{"formula": "FeB-type titanium monosilicide", "xc": "LDA", "atomic volume [A^3/atom]": 14.1}
{"formula": "β-InGaO3", "case": "(100) surface, 12.7 Å slab", "xc": "LDA", "calculated band gap [eV]": 1.76, "experiment": "bulk InGaO3 (β-Ga2O3 type, C2/m): band gap 3.3 eV (approximate)"}
{"formula": "Co3Pd", "sg": "Imm2", "xc": "PBEsol", "net magnetic moment μ [Bohr magnetons per atom]": 1.41}
{"formula": "HfTi3N4", "sg": "C2/m", "case": "(010) surface, 4.6 Å film", "xc": "PET-OMAD-S (machine-learned potential)", "surface energy σ [J/m²]": 3.08}
{"formula": "CdHgSSe", "sg": "P3m1", "case": "(11-20) surface, 8.5 Å film", "xc": "r²SCAN", "surface energy σ [J/m²]": 0.24}
{"formula": "half-Heusler hafnium nickel stannide", "case": "(110) surface, 4.3 Å slab", "xc": "PW91", "valence band maximum below the vacuum level [eV]": 3.96}
{"formula": "Al3SbAs2", "sg": "Imm2", "case": "Se-for-Sb substitution (Se_{Sb}), site fraction 1/5", "xc": "PBEsol", "substitution energy E_sub [eV]": -0.33}
{"formula": "Rh3Te2", "sg": "Cmcm", "case": "(100) surface, 5.5 Å film", "xc": "PBEsol", "WF [eV]": 4.87}
{"formula": "TaWSe4", "sg": "Pmmn", "case": "nanosheet, 1-layer", "xc": "PBE+D3(BJ)", "cleavage energy [J/m²]": 0.60}
{"formula": "thallium arsenic selenide", "sg": "R3m", "xc": "PBEsol", "remark": "doubtful: the gap is so narrow that the bands may be inverted", "harmonic average of the effective mass of holes over crystal directions [m0]": 0.263}
{"formula": "tetragonal diplatinum silicide", "case": "(100) surface, 9.8 Å slab", "xc": "LDA", "remark": "doubtful: it includes the strain energy of another functional's geometry", "surface energy σ [J/m²]": 1.98}
{"formula": "AlInGa4Sb6", "sg": "Cm", "xc": "MACE-MPA-0+D3(BJ) (machine-learned potential)", "atomic volume [A^3/atom]": 29.7}
{"formula": "In4P2AsSb", "sg": "R3m", "case": "neutral Sb-on-As antisite, 32-atom cell, from the pure elements", "xc": "PET-OMat-S (machine-learned potential)", "formation enthalpy [eV]": 0.44}
{"formula": "PtPdSi", "sg": "I-4m2", "xc": "revTPSS", "density of electronic states g(E) within roughly 0.4 eV on either side of the Fermi level [states/eV per atom]": 0.417}
{"formula": "TaCoMo", "sg": "P3m1", "xc": "PBEsol", "net magnetic moment μ [Bohr magnetons per atom]": 0.70}
{"formula": "ordered Ga0.5Al0.5Sb", "sg": "R3m", "case": "(11-20) surface, 4.4 Å slab", "xc": "HSE06@PBE", "calculated band gap [eV]": 1.73}
{"formula": "KAgSiO3", "sg": "C2/c", "xc": "r²SCAN", "calculated band gap [eV]": 2.06}
{"formula": "Mn2Fe3", "sg": "C2/m", "case": "(001) surface, 4.4 Å slab", "xc": "PBEsol", "net magnetic moment μ [Bohr magnetons per atom]": 2.50}
{"formula": "diyttrium triselenide", "case": "neutral vacancy on the Se sublattice (V_{Se}) (6-fold site) in a sheet, 35 atoms/cell", "xc": "HSE06@PBE", "valence band maximum below the vacuum level [eV]": 5.48}
{"formula": "ordered ZnS0.4Te0.6", "sg": "R3m", "case": "(11-20) surface, 6.1 Å slab", "xc": "LDA", "E_vac − E_CBM [eV]": 3.85}
{"formula": "ordered NbMoS1.5SeTe1.5", "sg": "Pm", "xc": "HSE06", "calculated band gap [eV]": 0.00}
{"formula": "BiSbS2Te", "case": "nanosheet", "xc": "WC", "E_vac − E_CBM [eV]": 4.93}
{"formula": "In2CS", "sg": "P3m1", "xc": "PBEsol", "remark": "doubtful", "stiffness matrix element C44 [GPa]": 19.95, "Poisson's ratio from the Hill-averaged bulk and shear moduli": 0.316, "polycrystalline P-wave velocity [km/s]": 4.595, "transverse acoustic velocity vT in polycrystalline form [km/s]": 2.384, "Debye temperature derived from elastic moduli [K]": 290.4}
{"formula": "lautite (CuAsS)", "case": "(100) surface, 16.9 Å slab", "xc": "r2SCAN+SOC", "valence band maximum below the vacuum level [eV]": 4.38}
{"formula": "NbWSe3Te", "sg": "Pm", "xc": "LDA (VWN)", "density of electronic states g(E) within roughly 0.4 eV on either side of the Fermi level [states/eV per atom]": 0.427}
{"formula": "HfZrCN", "sg": "R3m", "case": "neutral vacancy on the Hf sublattice (V_{Hf}), pure-element reservoirs, 28-atom supercell", "xc": "PBE", "remark": "doubtful: it includes the strain energy of another functional's geometry", "formation enthalpy [eV]": 5.64}
{"formula": "ordered W0.25Mo0.75Te2", "sg": "Pmm2", "xc": "TASK", "calculated widest DOS gap near the Fermi level EF [eV]": 1.041, "calculated energy gap between occupied and unoccupied states [eV]": 1.041}
{"formula": "Ti2N2O", "sg": "Cmc21", "case": "(110) surface, 5.1 Å slab", "xc": "PBEsol", "average nearest-neighbour interatomic distance [Å]": 1.803, "film thickness measured between the outermost atomic centers [Å]": 3.266, "minimum atomic pair distance r_min [Å]": 1.761}
{"formula": "Heusler Ni2MnSn", "case": "(110) surface, 8.4 Å slab", "xc": "PBEsol", "average nearest-neighbour interatomic distance [Å]": 2.504, "film thickness measured between the outermost atomic centers [Å]": 6.939, "minimum atomic pair distance r_min [Å]": 2.454}
{"formula": "Si2GeC", "sg": "P-4m2", "xc": "PBEsol", "atomic volume [A^3/atom]": 14.9}
{"formula": "Cd2Sn2GeO8", "sg": "P-1", "case": "Sb-for-Sn substitution (Sb_{Sn}), site fraction 1/4", "xc": "r²SCAN", "remark": "doubtful", "substitution energy E_sub [eV]": 1.50}
{"formula": "Ca3Ga8", "sg": "C2/m", "case": "Sn-for-Ga substitution (Sn_{Ga}) (site 2 of 4), site fraction 1/24", "xc": "LDA", "remark": "doubtful: it includes the strain energy of another functional's geometry", "substitution energy E_sub [eV]": 0.19}